Calculated properties

r2SCAN gives TaMoRhPt (space group Pmmm) a shear modulus of 145 GPa, a Young's modulus E of 371 GPa, a transverse contraction ratio of 0.28, a theoretical density of 15.6 g/cc, a modulus of hydrostatic compression of 279 GPa and a Ranganathan–Ostoja-Starzewski anisotropy index of 1.0.
r2SCAN predicts that Dy2ZnS4 (space group Pnma) has a shear modulus of 30.1 GPa, a Young's modulus E of 79.2 GPa, a transverse contraction ratio of 0.32, a theoretical density of 5.14 g/cc, a modulus of hydrostatic compression of 71.8 GPa and a Ranganathan–Ostoja-Starzewski anisotropy index of 0.04.
r2SCAN+rVV10 gives C4H14Br4N2Pd (space group P21/c) a shear modulus of 9.0 GPa, a Young's modulus E of 23.4 GPa, a transverse contraction ratio of 0.31, a theoretical density of 3.06 g/cc, a modulus of hydrostatic compression of 19.6 GPa and a Ranganathan–Ostoja-Starzewski anisotropy index of 0.98.
r2SCAN gives Y2Ga2Al (space group C2/m) a shear modulus of 53.3 GPa, a Young's modulus E of 130 GPa, a transverse contraction ratio of 0.22, a theoretical density of 5.26 g/cc, a modulus of hydrostatic compression of 77.8 GPa and a Ranganathan–Ostoja-Starzewski anisotropy index of 0.30.